Computed values

ZnCdHgMgTe₄ (I4̄, no. 82) by HSE06+D3 -> computed Eg 1.76 eV
Zr₈C₃N₂ (C2/m, no. 12) by HSE06 -> computed Eg 0.00 eV
Sn₁₃Ru₄Sr₃ (Pm3̄n, no. 223) by r2SCAN -> crystallographic density Dx 7.55 g/cm^3, formation energy ΔEcp relative to the most competing phases 40 meV/atom, cohesive energy 3.97 eV per atom, N(EF) 0.50 per eV per atom
BeHgO₂(001) surface (P1̄, no. 2) by r²SCAN+rVV10 -> IE (semilocal DFT) 6.60 eV, χ (semilocal DFT) 5.22 eV